With DFT-HSE06, we obtain for AgHgPS₄ (I-4) (in the NaHgPS₄ lattice) a mean nearest-neighbour (NN) spacing of 2.218 Å and an Ag-site bond length averaged over the 4 nearest neighbours of 2.643 Å. With r²SCAN+rVV10, we obtain for Ag₂CoI₄ (P-42m) (++− spin pattern) a largest single-site spin moment (m_max) of 2.442 μ_B and an E − E(parallel-spin start) of -3.116 meV per Co atom. Calculations on pyrite-type SiN₂ with DFT-HSE06 (remark: doubtful) yield a m_h* (harmonic average over directions) of 0.669 m₀. With DFT-HSE06, we obtain for Ta4Pt5Pd (P4/mmm) (+3% uniaxial strain along [100]) a calculated band gap of 0.00 eV. With vdW-DF-cx, we obtain for KGaPbS₄ (I-4) an electron effective mass m* of 0.73 m₀. With DFT-PBEsol, we obtain for tungsten tetraboride (Immm) (+3.38% [100]/[010] shear strain) a calculated band gap of 0.00 eV. Calculations on Ti₂GaAl₃ (R-3m) (in the Hf₂GaAl₃ lattice) with DFT-r2SCAN yield a mean nearest-neighbour (NN) spacing of 2.757 Å and a Ti-site bond length averaged over the 16 nearest neighbours of 3.102 Å. Calculations on FePd3Pt5 (Imm2) (spins alternating (001) planes) with DFT-HSE06 yield a DOS within ~0.4 eV of E_F of 0.602 states/eV per atom and a largest single-site spin moment (m_max) of 3.875 μ_B. With rVV10, we obtain for HgI2 (C2/m) (on the lattice of CdI2) a mean nearest-neighbour (NN) spacing of 3.077 Å and a Hg-site bond length averaged over the 6 nearest neighbours of 3.077 Å. With DFT-r2SCAN, we obtain for MgCd₃Te₄ (I-42m) (+0.75% (110) biaxial strain) a cell volume per atom of 35.1 A^3/atom. Calculations on HgCdSeTe (R3m) (in the HgZnSeTe lattice) with DFT-r2SCAN (remark: without LO-TO splitting) yield a highest Γ-point phonon frequency of 207 cm-1. Calculations on TlAlPAs (Cm) with GW (G0W0@r²SCAN) yield a calculated band gap of 0.86 eV. Calculations on WTi₂Ge₂Si₄ (C2/m) with PET-MAD-S 1.6 (machine-learned potential) yield a ΔH_f of -0.25 eV atom⁻¹. Calculations on LiNaBi₂Te₄ (P2/m) with evGW@r²SCAN yield a calculated band gap of 1.75 eV. Calculations on Sc₅In₄Tl (P4/mmm) with DFT-r2SCAN yield a ΔH_f of -0.50 eV atom⁻¹. Calculations on SrCuNiP2 (F222) (F222 order) with optB88-vdW (remark: doubtful: it includes the strain energy of another functional's geometry) yield a ΔH_f of -0.72 eV atom⁻¹.